Simulation summary

When H5NO10P3Sm (No. 2) is calculated with r2SCAN+rVV10 (remark: 4f levels left out), the calculated least direct gap is 6.33 eV.